tetragonal RbCdAs (P4/nmm, no. 129), on the lattice of KCdAs | evGW0@r2SCAN | calculated smallest direct gap: 1.197 eV